Calculations on the Sc_V^{×} defect in tetragonal ScV2Ga4 in No. 139 (relative to the pure elements, supercell of 28 atoms) with MACE-MPA-0 (machine-learned potential) yield an E_f of -0.08 eV. Calculations on a sheet of rhombohedral cadmium bromide in No. 166 (thickness 1 layer) with HSE06+D3 yield a cleavage energy of 0.14 J/m². With LDA, we obtain for a sheet of trigonal AlPSiS in No. 156 (2L) a cleavage energy of 0.16 J/m². With HSE06, we obtain for Sb substituting for Se (next to 1 Li and 3 Zn) in LiTlZnSe2 in P3m1 (1 in 12) (remark: doubtful: the cells may be in different spin or electronic states, so their differences needn't come from the stated change) a calculated widest DOS gap near the Fermi level EF of 0.969 eV.